DFT results

vanadium ditelluride (C2/m, monoclinic)
functional: r2SCAN+rVV10
elongation of the equilibrium shape: 1.05
flatness of the equilibrium shape: 2.39
share of the equilibrium shape on its main form of face: 51 %
mean surface energy of the equilibrium shape: 0.37 J/m²
formation energy of a 5 nm particle: -0.359 eV per atom
sphericity of the equilibrium shape: 0.80

NbSnS2 (P63/mmc, hexagonal)
functional: r²SCAN
remark: with most of the surface rearranged
elongation of the equilibrium shape: 1
flatness of the equilibrium shape: 1.84
share of the equilibrium shape on its main form of face: 57 %
mean surface energy of the equilibrium shape: 0.67 J/m²
formation energy of a 5 nm particle: -0.864 eV per atom
sphericity of the equilibrium shape: 0.87

Ag3SbO4 (P4122)
functional: r²SCAN
elongation of the equilibrium shape: 1.04
flatness of the equilibrium shape: 1
share of the equilibrium shape on its main form of face: 47 %
mean surface energy of the equilibrium shape: 0.735 J/m²
formation energy of a 5 nm particle: -0.688 eV per atom
sphericity of the equilibrium shape: 0.93

Th2CH2 (P-3m1, trigonal)
functional: r²SCAN
elongation of the equilibrium shape: 1
flatness of the equilibrium shape: 1.57
share of the equilibrium shape on its main form of face: 60 %
mean surface energy of the equilibrium shape: 1.09 J/m²
formation energy of a 5 nm particle: -0.482 eV per atom
sphericity of the equilibrium shape: 0.85

Th3Sb4 (I-43d)
functional: r2SCAN+rVV10
elongation of the equilibrium shape: 1
flatness of the equilibrium shape: 1
mean surface energy of the equilibrium shape: 1.16 J/m²
formation energy of a 5 nm particle: -0.851 eV per atom
sphericity of the equilibrium shape: 0.98
share of the equilibrium shape on {100}: 8 %

gadolinium arsenate (I41/a, tetragonal)
functional: r²SCAN
elongation of the equilibrium shape: 1
flatness of the equilibrium shape: 1.29
share of the equilibrium shape on its main form of face: 38 %
mean surface energy of the equilibrium shape: 1.12 J/m²
formation energy of a 5 nm particle: -2.459 eV per atom
sphericity of the equilibrium shape: 0.924

VGa2O4 (Imma, orthorhombic)
functional: r²SCAN
elongation of the equilibrium shape: 1.03
flatness of the equilibrium shape: 1.21
share of the equilibrium shape on its main form of face: 39 %
mean surface energy of the equilibrium shape: 0.904 J/m²
formation energy of a 5 nm particle: -2.061 eV per atom
sphericity of the equilibrium shape: 0.91

La5Si2Bi2 (Cmce, orthorhombic)
functional: r2SCAN+rVV10
elongation of the equilibrium shape: 1.05
flatness of the equilibrium shape: 1.134
share of the equilibrium shape on its main form of face: 25 %
mean surface energy of the equilibrium shape: 0.91 J/m²
formation energy of a 5 nm particle: -0.748 eV per atom
sphericity of the equilibrium shape: 0.94

EuAl2Se4 (Cccm)
functional: r²SCAN
elongation of the equilibrium shape: 1.84
flatness of the equilibrium shape: 1.07
share of the equilibrium shape on its main form of face: 73 %
mean surface energy of the equilibrium shape: 0.30 J/m²
formation energy of a 5 nm particle: -1.369 eV per atom
sphericity of the equilibrium shape: 0.811

HfSc2N3 (P-3m1, trigonal)
functional: r²SCAN
elongation of the equilibrium shape: 1
flatness of the equilibrium shape: 1
share of the equilibrium shape on its main form of face: 100 %
mean surface energy of the equilibrium shape: 1.522 J/m²
formation energy of a 5 nm particle: -1.989 eV per atom
sphericity of the equilibrium shape: 0.81

Sn3Cu3S8 (R-3m, rhombohedral)
functional: r2SCAN+rVV10
elongation of the equilibrium shape: 1
flatness of the equilibrium shape: 1.32
share of the equilibrium shape on its main form of face: 42 %
mean surface energy of the equilibrium shape: 0.56 J/m²
formation energy of a 5 nm particle: -0.367 eV per atom
sphericity of the equilibrium shape: 0.91

Pr4PdHg (F-43m)
functional: r2SCAN+rVV10
elongation of the equilibrium shape: 1
flatness of the equilibrium shape: 1
mean surface energy of the equilibrium shape: 1.14 J/m²
formation energy of a 5 nm particle: -0.225 eV per atom
sphericity of the equilibrium shape: 0.99
share of the equilibrium shape on {100}: 2.1 %

Ti9C2N4 (P-3c1, trigonal)
functional: r²SCAN
elongation of the equilibrium shape: 1
flatness of the equilibrium shape: 1.003
share of the equilibrium shape on its main form of face: 51 %
mean surface energy of the equilibrium shape: 2.31 J/m²
formation energy of a 5 nm particle: -1.131 eV per atom
sphericity of the equilibrium shape: 0.96

Cu4Zn3Ga2 (R-3m)
functional: r2SCAN+rVV10
elongation of the equilibrium shape: 1
flatness of the equilibrium shape: 1.043
share of the equilibrium shape on its main form of face: 30 %
mean surface energy of the equilibrium shape: 1.45 J/m²
formation energy of a 5 nm particle: 0.052 eV per atom
sphericity of the equilibrium shape: 0.96

La3Ge2Si2 (C2/m, monoclinic)
functional: r²SCAN
elongation of the equilibrium shape: 1.04
flatness of the equilibrium shape: 1.088
share of the equilibrium shape on its main form of face: 30 %
mean surface energy of the equilibrium shape: 0.86 J/m²
formation energy of a 5 nm particle: -0.683 eV per atom
sphericity of the equilibrium shape: 0.92

ordered HgTe0.25Se0.75 (Pmn21, orthorhombic)
functional: r2SCAN+rVV10
elongation of the equilibrium shape: 1.47
flatness of the equilibrium shape: 1.011
mean surface energy of the equilibrium shape: 0.28 J/m²
formation energy of a 5 nm particle: -0.135 eV per atom
sphericity of the equilibrium shape: 0.92

c-boron arsenide
functional: r²SCAN
elongation of the equilibrium shape: 1
flatness of the equilibrium shape: 1
mean surface energy of the equilibrium shape: 1.607 J/m²
formation energy of a 5 nm particle: 0.069 eV per atom
sphericity of the equilibrium shape: 0.95

CaLaCoNbO6 (Pc)
functional: r²SCAN
elongation of the equilibrium shape: 1.06

SnRh2La (P63/mmc, hexagonal)
functional: r²SCAN
elongation of the equilibrium shape: 1
flatness of the equilibrium shape: 1.22
share of the equilibrium shape on its main form of face: 44 %
mean surface energy of the equilibrium shape: 1.12 J/m²
formation energy of a 5 nm particle: -0.573 eV per atom
sphericity of the equilibrium shape: 0.95

GaZnBa (Imm2, orthorhombic)
functional: r2SCAN+rVV10
elongation of the equilibrium shape: 1.44
flatness of the equilibrium shape: 1.01
share of the equilibrium shape on its main form of face: 57 %
mean surface energy of the equilibrium shape: 0.63 J/m²
formation energy of a 5 nm particle: -0.245 eV per atom
sphericity of the equilibrium shape: 0.88

TlBS2 (R-3m, rhombohedral)
functional: r2SCAN+rVV10
elongation of the equilibrium shape: 1
flatness of the equilibrium shape: 1.38
share of the equilibrium shape on its main form of face: 41 %
mean surface energy of the equilibrium shape: 0.309 J/m²
formation energy of a 5 nm particle: -0.504 eV per atom
sphericity of the equilibrium shape: 0.91

ZrSc4N4 (R-3m, rhombohedral)
functional: r²SCAN
elongation of the equilibrium shape: 1
flatness of the equilibrium shape: 1.09
share of the equilibrium shape on its main form of face: 83 %
mean surface energy of the equilibrium shape: 1.412 J/m²
formation energy of a 5 nm particle: -1.734 eV per atom
sphericity of the equilibrium shape: 0.84

Pd2Mg3Sc3 (P-62m, hexagonal)
functional: r²SCAN
elongation of the equilibrium shape: 1
flatness of the equilibrium shape: 1.05
share of the equilibrium shape on its main form of face: 42 %
mean surface energy of the equilibrium shape: 1.17 J/m²
formation energy of a 5 nm particle: -0.296 eV per atom
sphericity of the equilibrium shape: 0.96

Bi2RhBa (Cmcm, orthorhombic)
functional: r2SCAN+rVV10
elongation of the equilibrium shape: 1.04
flatness of the equilibrium shape: 1.01
share of the equilibrium shape on its main form of face: 37 %
mean surface energy of the equilibrium shape: 0.74 J/m²
formation energy of a 5 nm particle: -0.504 eV per atom
sphericity of the equilibrium shape: 0.96